thallium lead iodide (No. 221) by rSCAN → m_e* 0.17 m0